Calculated properties

## surface step SiBr* + H* → HBr* + Si* over Si-terminated NbSi2(10-12)
harmonic transition-state theory on rev-vdW-DF2 results
remark: this method missed its lab check on barriers; the saddle has no imaginary mode on a rigid slab
log10 of the forward rate constant in s⁻¹ (200 °C, per site at unit coverages): -6.6
log10 of the forward rate constant in s⁻¹ (300 °C, per site at unit coverages): -3.2
log10 of the forward rate constant in s⁻¹ (400 °C, per site at unit coverages): -0.8
log10 of the backward rate constant in s⁻¹ (300 °C, per site at unit coverages): 9.7

## surface reaction HN(CH3)2(a) → N(CH3)2(a) + H(a) on the Si termination of hexagonal MoSi2(10-11)
harmonic transition-state theory on optB88-vdW//rev-vdW-DF2 results
remark: the same calculation in rev-vdW-DF2 missed its lab check on barriers
log10 of the forward rate constant in s⁻¹ (200 °C): 5.6
log10 of the forward rate constant in s⁻¹ (300 °C): 7.0
log10 of the forward rate constant in s⁻¹ (400 °C): 7.9
log10 of the backward rate constant in s⁻¹ (300 °C, per site at unit coverages): 3.9
log10 of the reaction probability per collision from the gas (300 °C): -0.2

## reaction Rh(acac)3* + O* → Rh(CH3C(O)CHC(CH2)O)(acac)2* + OH* on Rh(111) precovered with 5.1 O per nm², 1.57 nm² cell, acac: acetylacetonate
harmonic transition-state theory on RPBE//rev-vdW-DF2 results
remark: may be too fast, as any rise to the separated fragments isn't counted
log10 of the forward rate constant in s⁻¹ (200 °C, per site at unit coverages): 2.4
log10 of the forward rate constant in s⁻¹ (300 °C, per site at unit coverages): 4.3
log10 of the forward rate constant in s⁻¹ (400 °C, per site at unit coverages): 5.7

## reaction Al(Me-amd)* → Al* + Me-amd* on Al-terminated RuAl(100), Me-amd: N,N'-dimethylacetamidinate
harmonic transition-state theory on r2SCAN+rVV10//rev-vdW-DF2 results
remark: the same calculation in rev-vdW-DF2 missed its lab check on barriers
log10 of the forward rate constant in s⁻¹ (200 °C): 12.0
log10 of the forward rate constant in s⁻¹ (300 °C): 12.3
log10 of the forward rate constant in s⁻¹ (400 °C): 12.6
log10 of the backward rate constant in s⁻¹ (300 °C, per site at unit coverages): 9.2

## Langmuir–Hinshelwood step Al(CH3)(a) + H(a) → Al(a) + CH4(a) on the (111) face of Mo
harmonic transition-state theory on r2SCAN+rVV10//rev-vdW-DF2 results
remark: the same calculation in rev-vdW-DF2 missed its lab check on barriers
log10 of the forward rate constant in s⁻¹ (200 °C, per site at unit coverages): 3.1
log10 of the forward rate constant in s⁻¹ (300 °C, per site at unit coverages): 4.9
log10 of the forward rate constant in s⁻¹ (400 °C, per site at unit coverages): 6.1
log10 of the backward rate constant in s⁻¹ (300 °C, per site at unit coverages): 6.1

## reaction Rh(acac)(CO)2* → Rh(CH3C(O)CC(CH3)O)(CO)2* + H* on Al/Rh-terminated RhAl(110), acac: acetylacetonate
harmonic transition-state theory on rev-vdW-DF2 results
remark: this method missed its lab check on barriers; further bonds break past the saddle
log10 of the forward rate constant in s⁻¹ (200 °C): 11.8
log10 of the forward rate constant in s⁻¹ (300 °C): 12.2
log10 of the forward rate constant in s⁻¹ (400 °C): 12.5
log10 of the backward rate constant in s⁻¹ (300 °C, per site at unit coverages): 6.9
log10 of the reaction probability per collision from the gas (300 °C): 0.0

## dissociation of Ta(NH2)Cl4* into Ta(NH)Cl4* and H* on N-terminated ε-TaN(10-11)
harmonic transition-state theory on r2SCAN+rVV10//rev-vdW-DF2 results
remark: the same calculation in rev-vdW-DF2 missed its lab check on barriers; a bond is so stretched that an adsorbate may be little more than its pieces; a lower path, on which other bonds change too, may exist; the barrier may be far too high, as the path may not begin at the reactant's lowest pose
log10 of the forward rate constant in s⁻¹ (200 °C): -0.9
log10 of the forward rate constant in s⁻¹ (300 °C): 1.7
log10 of the forward rate constant in s⁻¹ (400 °C): 3.5
log10 of the backward rate constant in s⁻¹ (300 °C, per site at unit coverages): -10.1

## reaction Ti(N(CH3)2)2(NH2)* + H* → Ti(N(CH3)2)(NH2)* + HN(CH3)2* on N/Ti-terminated TiN(100)
harmonic transition-state theory on r2SCAN+rVV10//rev-vdW-DF2 results
remark: the same calculation in rev-vdW-DF2 missed its lab check on barriers; the saddle is only one stage's, and another may be higher; DFT didn't follow the whole path
log10 of the forward rate constant in s⁻¹ (200 °C, per site at unit coverages): -3.9
log10 of the forward rate constant in s⁻¹ (300 °C, per site at unit coverages): -1.0
log10 of the forward rate constant in s⁻¹ (400 °C, per site at unit coverages): 1.1
log10 of the backward rate constant in s⁻¹ (300 °C, per site at unit coverages): 3.1

## the reaction N2* → 2 N* on Ru(0001) precovered with 11.8 F per nm², 1.02 nm² cell
harmonic transition-state theory on rev-vdW-DF2 results
remark: this method missed its lab check on clean surfaces' barriers
log10 of the forward rate constant in s⁻¹ (200 °C): -24.2
log10 of the forward rate constant in s⁻¹ (300 °C): -17.9
log10 of the forward rate constant in s⁻¹ (400 °C): -13.5
log10 of the backward rate constant in s⁻¹ (300 °C, per site at unit coverages): -16.7
log10 of the reaction probability per collision from the gas (300 °C, if the layer doesn't block it): -30.3

## reaction CHCHCHCHCHCHCCH* + O* → CHCHCHCHCHCHCC* + OH* on the Cu(111) surface
harmonic transition-state theory on r2SCAN+rVV10//rev-vdW-DF2 results
remark: the same calculation in rev-vdW-DF2 missed its lab check on barriers; close to its periodic image, so may depend on the cell's size
log10 of the forward rate constant in s⁻¹ (200 °C, per site at unit coverages): 5.5
log10 of the forward rate constant in s⁻¹ (300 °C, per site at unit coverages): 6.9
log10 of the forward rate constant in s⁻¹ (400 °C, per site at unit coverages): 7.9
log10 of the backward rate constant in s⁻¹ (300 °C, per site at unit coverages): 3.3

## the reaction (EtCp)* → cyclo[C(CHCH3)CHCHCHCH]* + H* on Co(0001)
harmonic transition-state theory on RPBE//rev-vdW-DF2 results
log10 of the forward rate constant in s⁻¹ (200 °C): 6.4
log10 of the forward rate constant in s⁻¹ (300 °C): 7.5
log10 of the forward rate constant in s⁻¹ (400 °C): 8.3
log10 of the backward rate constant in s⁻¹ (300 °C, per site at unit coverages): 8.2

## surface reaction MoO(OH)(ads) → MoO2(ads) + H(ads) on the Mo/N-terminated (001) plane of β-Mo2N
harmonic transition-state theory on RPBE//rev-vdW-DF2 results
log10 of the forward rate constant in s⁻¹ (200 °C): 3.6
log10 of the forward rate constant in s⁻¹ (300 °C): 5.1
log10 of the forward rate constant in s⁻¹ (400 °C): 6.2
log10 of the backward rate constant in s⁻¹ (300 °C, per site at unit coverages): -0.3